Simulation summary

## gas-phase ion-pair formation e⁻ + MoO(NMe2)2 → MoO(NMe2)⁺ + NMe2⁻ + e⁻
B2GP-PLYP-D3(BJ)//ωB97X-D3(BJ) results
remark: not checked against measurements
0 K thermochemical limit for the reaction: 10.10 eV

## PdO2 (palladium(IV) oxide) (P42/mnm)
rev-vdW-DF2 results
remark: not checked against measurements; counts from a falsely ferromagnetic state of an element; has imaginary modes; open d shells are described poorly without a U
free energy of formation at 200 °C from solid palladium and O2 gas at 1 bar, with harmonic phonons: -0.149 eV atom⁻¹
free energy of formation at 300 °C from solid palladium and O2 gas at 1 bar, with harmonic phonons: -0.094 eV atom⁻¹
free energy of formation at 400 °C from solid palladium and O2 gas at 1 bar, with harmonic phonons: -0.040 eV atom⁻¹

## Al3Sc (Pm-3m), free-standing 0.78 nm diameter [110] nanowire, 16 atoms per repeat, as Al12Sc4
r2SCAN results
remark: this method missed its lab check on elements' work functions; magnetic here, unlike the bulk, perhaps spuriously
work function Φ: 3.78 eV

## Mn segregant at the Ti-terminated Mo(110)/TiN(111) coincidence interface, one solute atom per 0.98 nm², matched at 14:13 surface cells, rotated by 0.8°, TiN strained by 0.2% and -2.7%
r2SCAN results
remark: not checked against measurements; an idealized interface, with no sites tried inside the TiN
ΔE_seg (free surface) for a solute moving from a bulk Mo substitutional site onto the TiN fracture surface, negative if bound: 0.15 eV